Calculated properties

## monoclinic RuSiTe$_4$ (space group P2$_1$/c, monoclinic), superlattice, 1/1 stacking
DFT (r2SCAN) results
mean distance from Si to its 6 nearest neighbours: 2.893 Å
mean distance from Ru to its 6 nearest neighbours: 2.672 Å